Computed values

formula  system  functional  remark  result
gaseous BOF  name: fluorooxoboron  binary-encounter-Bethe (BEB) theory on Hartree-Fock orbitals with an ωB97M-V threshold  this method missed its lab check  σ_max (total electron-impact ionization) 3.76 Å²
gaseous PtI4  name: platinum tetraiodide  binary-encounter-Bethe (BEB) theory on G0W0 levels//ωB97X-D3(BJ)  not checked against measurements  σ_max (total electron-impact ionization) 29.1 Å²; electron energy at the peak of the ionisation cross section 56 eV
gaseous AlMe3(NH3)  name: amminetrimethylaluminium  binary-encounter-Bethe (BEB) theory on G0W0 levels//ωB97X-D3(BJ)  this method missed its lab check  σ_max (total electron-impact ionization) 17.1 Å²
gaseous Ir(CNMe)  name: (methyl isocyanide)iridium  binary-encounter-Bethe (BEB) theory on G0W0 levels//ωB97X-D3(BJ)  not checked against measurements  σ_max (total electron-impact ionization) 16.1 Å²; electron energy at the peak of the ionisation cross section 66 eV
gaseous Mo(PH3)  name: (phosphine)molybdenum  binary-encounter-Bethe (BEB) theory on G0W0 levels//ωB97X-D3(BJ)  not checked against measurements; a species has a lower, rearranged form  σ_max (total electron-impact ionization) 13.3 Å²; electron energy at the peak of the ionisation cross section 54 eV
gaseous Bi(NH2)  name: amidobismuth  binary-encounter-Bethe (BEB) theory on G0W0 levels//ωB97X-D3(BJ)  this method missed its lab check  σ_max (total electron-impact ionization) 8.36 Å²
gaseous NiI  name: nickel monoiodide  binary-encounter-Bethe (BEB) theory on G0W0 levels//ωB97X-D3(BJ)  not checked against measurements  σ_max (total electron-impact ionization) 8.85 Å²; electron energy at the peak of the ionisation cross section 80 eV
gaseous LaEt2(OH)  name: diethyl(hydroxo)lanthanum  binary-encounter-Bethe (BEB) theory on G0W0 levels//ωB97X-D3(BJ)  not checked against measurements  σ_max (total electron-impact ionization) 21.8 Å²; electron energy at the peak of the ionisation cross section 70 eV
gaseous AlHI  name: hydridoiodoaluminium  binary-encounter-Bethe (BEB) theory on G0W0 levels//ωB97X-D3(BJ)  this method missed its lab check  σ_max (total electron-impact ionization) 9.89 Å²
gaseous BH3(NH3)  name: amminetrihydridoboron  binary-encounter-Bethe (BEB) theory on Hartree-Fock orbitals with an ωB97M-V threshold  this method missed its lab check  σ_max (total electron-impact ionization) 6.55 Å²
gaseous Se(CF3)Cl  name: chloro(trifluoromethyl)selenium  binary-encounter-Bethe (BEB) theory on G0W0 levels//ωB97X-D3(BJ)  this method missed its lab check  σ_max (total electron-impact ionization) 11.8 Å²
gaseous Mo(CO)4(CNMe)  name: tetracarbonyl(methyl isocyanide)molybdenum  binary-encounter-Bethe (BEB) theory on G0W0 levels//ωB97X-D3(BJ)  not checked against measurements  σ_max (total electron-impact ionization) 26.0 Å²; electron energy at the peak of the ionisation cross section 80 eV